{"compound": "amorphous InGaZnO4", "system": "In atom (neighbours O at 2.09, 2.11, 2.12, 2.13 and 2.15 Å; nearest metal Ga at 2.93 Å; 2.5 Å from the defect) at an O vacancy (charge +1; the missing O was bonded to 1 In, 1 Ga and 2 Zn; nearest metals Ga at 1.9 Å, Zn at 2.0 Å, In at 2.5 Å, Zn at 2.6 Å and Zn at 3.3 Å)", "method": "LAK on r2SCAN geometries", "remark": "a learned potential made the glass; it may ionize in a larger cell; this form is never the stable one in HSE06", "net s spin on the atom (in its PAW sphere) [electrons]": 0.006, "net p spin on the atom (in its PAW sphere) [electrons]": 0.002, "net d spin on the atom (in its PAW sphere) [electrons]": 0.003}